compound  symmetry  theory  ΔH$_f$ [eV atom⁻¹]
Sb4Se3S3  Pmc21  r²SCAN+D4  -0.3
LiMn2S3  Cmc21  r²SCAN  -1.1